{"formula": "interstitial H near the interfaces of the HfO2/SiO2 stack on Si(110)", "case": "6.5 Å into the Si from interface 1, the upper (110) face of Si against SiO2, bonded to 2 Si at charge +1, bonded to 1 Si at charge -1", "xc": "hybrid DFT (HSE06)", "remark": "one site in one model; this method missed its lab check", "thermodynamic transition level ε(+1/-1) relative to the Si valence band maximum [eV]": 0.78, "trap level depth Ec − Et for the +1/-1 transition, relative to Ec of silicon [eV]": 0.34, "Et − Ev (+1/-1), a-SiO2 [eV]": 4.34, "thermodynamic transition level (+1/-1), energy below the conduction band minimum of amorphous SiO2 [eV]": 3.13, "Et − Ev (+1/-1), a-HfO2 [eV]": 3.66, "thermodynamic transition level (+1/-1), energy below the conduction band minimum of amorphous HfO2 [eV]": 1.90}